Computed values

Formula  Symmetry  Case  Theory  Remark  Result
monoclinic bismuth gallium selenide Bi<sub>4</sub>Ga<sub>2</sub>Se<sub>9</sub>  #12  -  r2SCAN+rVV10  without LO-TO splitting  highest-frequency Γ mode without LO–TO splitting 265 cm⁻¹
trigonal magnesium mercury chloride MgHg<sub>2</sub>Cl<sub>2</sub>  #164  -  r2SCAN+rVV10  -  enthalpy of formation -1.27 eV/atom
Ba7Ga2(PO4)6  R3  -  HSE06  -  theoretical band-gap energy 6.39 eV
hexagonal LaPt<sub>2</sub>Au<sub>3</sub> intermetallic  #191  -  r2SCAN  -  theoretical band-gap energy 0.00 eV
hexagonal zirconium chloride ZrCl<sub>2</sub>  #194  -  HSE06+D3  -  theoretical minimum direct band gap 2.05 eV; crystal density 4.41 g/cm³
GeSiAsH  Pnma  -  HSE06  -  theoretical minimum direct band gap 2.05 eV
tetragonal calcium copper nitride Ca<sub>2</sub>CuN<sub>2</sub>  #139  -  r2SCAN  -  width of the photon-energy range with indefinite permittivity 0.29 eV; CIELAB chroma C*<sub>ab</sub> 11; CIELAB L* 49; a* (redness/greenness) -5; colour coordinate b* -10; minimum principal-axis plasma energy ħω_p,min 1.90 eV
o-LiMnO<sub>2</sub>  -  -  derived from harmonic phonons (r2SCAN+U, with PBE+U's Born charges)  -  C<sub>V</sub>/V (r2SCAN+U, harmonic, T = 298 K) 3.44 MJ/(m³·K)
tetragonal PdAuAl<sub>4</sub> intermetallic  #123  -  PBE  -  crystal density 6.30 g/cm³; E<sub>compound</sub> − E<sub>competing</sub> phases 10 meV atom⁻¹; atomisation energy per atom 3.95 eV/atom; total density of states (TDOS) at E<sub>F</sub> 0.37 per eV per atom
monoclinic Cl2 Nb1 S2  #12  temperature: 300  Boltzmann equation in PET-MAD, on a structure that the potential relaxed and DFT didn't  -  wave-like tunneling fraction of κ<sub>L</sub> at 300 K from the Boltzmann transport equation with a machine learning potential 2 %; relative contribution of four-phonon processes to the scattering of heat-carrying modes at 300 K, from the Boltzmann transport equation with a machine-learned potential 8 %; phonon mean free path at which the normalized cumulative κ<sub>L</sub> reaches 0.5 (BTE with an MLFF, T = 300 K) 43.6 nm
trigonal lead arsenide Pb<sub>2</sub>As  #164  -  r2SCAN+rVV10  -  enthalpy of formation -0.02 eV/atom
NaPb3  Pm-3m  -  PBEsol, Reuss's bound at 300 K  -  PBEsol-calculated K<sub>Reuss</sub> at 300 K 35 GPa
trigonal calcium thallium nitride Ca<sub>2</sub>Tl<sub>2</sub>N  #164  wavelength: 633, thickness: 10  r2SCAN+rVV10  -  CIELAB chroma C*<sub>ab</sub> 3; solar absorptivity of a planar surface 42 %; visible light transmittance of a 10 nm thick film 33 %; width of the photon-energy range with indefinite permittivity 0.38 eV
hexagonal SrTl<sub>5</sub> intermetallic  #189  -  r2SCAN  -  net magnetic moment μ 0.00 μB/atom
orthorhombic Ag1 Cu2 P1 Se4  #31  -  HSE06  -  theoretical band-gap energy 1.31 eV
tetragonal thallium barium iodide Tl<sub>4</sub>BaI<sub>6</sub>  #123  -  r2SCAN+rVV10  -  net magnetic moment μ 0.00 μB/atom
orthorhombic Ag1 Ga1 Se1 Te1  #33  -  r2SCAN+rVV10  -  enthalpy of formation -0.39 eV/atom
CuAlTe2  I-42d  -  r2SCAN+rVV10  -  volume 27.1 Å3/atom
rhombohedral cesium silver arsenide Cs<sub>3</sub>Ag<sub>3</sub>As<sub>2</sub>  #166  -  PBEsol  -  volume 31.7 Å3/atom
monoclinic cesium phosphide CsP<sub>2</sub>  #11  -  r2SCAN+rVV10  -  crystal density 2.96 g/cm³; E<sub>compound</sub> − E<sub>competing</sub> phases 80 meV atom⁻¹; atomisation energy per atom 3.12 eV/atom; total density of states (TDOS) at E<sub>F</sub> 0.20 per eV per atom
orthorhombic potassium indium antimonide K<sub>2</sub>InSb<sub>2</sub>  #63  -  r2SCAN+rVV10  -  net magnetic moment μ 0.00 μB/atom
trigonal Ag1 As1 P1 Y1 Zn1  #156  -  r2SCAN  -  crystal density 6.06 g/cm³; atomisation energy per atom 3.74 eV/atom
tetragonal lanthanum platinum silicide LaPtSi  #109  -  PET-MAD, harmonic, on a structure that the potential relaxed and DFT didn't  -  MLIP-predicted lowest ω<sub>opt</sub>(Γ) (< 0 if imaginary) 59 cm⁻¹; highest Γ-point phonon frequency without LO-TO splitting (machine-learning potential) 298 cm⁻¹; lowest vibrational wavenumber among modes that double the unit cell (machine-learned force field, negative when imaginary) 36 cm⁻¹; frequency of the most unstable phonon mode with a machine-learned interatomic potential (negative, or 0 if all modes are stable) 0 cm⁻¹; upper limit of the phonon spectrum predicted by an ML potential 299 cm⁻¹; MLIP-predicted mean phonon wavenumber 133 cm⁻¹
monoclinic Ga1 Ge1 N1 Sr2  #11  -  r2SCAN+rVV10  -  crystal density 4.78 g/cm³; E<sub>compound</sub> − E<sub>competing</sub> phases -53 meV atom⁻¹; atomisation energy per atom 4.00 eV/atom